copper (space group Fm-3m, no. 225), Ag_Cu–Cl_Cu defect pair, 108-site supercell
functional: RPBE on rescaled r2SCAN geometries
remark: not checked against measurements; only an order of magnitude, with no vibrational entropy
base-10 logarithm of the mass-action constant for pair formation at 100 °C (dilute solution, concentrations per host atom): 2.4
base-10 logarithm of the mass-action constant for pair formation at 400 °C (dilute solution, concentrations per host atom): 2.0